Hg₄MgSeTe₄ (I4̄), +1.5% [110] uniaxial strain by GGA-PBE => calculated bandgap energy 0.0 eV
Mo₆GaAl (Pm3̄) by PET-OMat-S (machine-learned potential) => heat of formation -0.2 eV atom⁻¹
Ge₂Si (I4̄m2), biaxial ε∥ = -2%, (110) plane by PBE0@PBE => calculated bandgap energy 1.3 eV
BaSr₂Hf₃O₉ (P4/mmm) by AM05 => V/N 14 Å³ per atom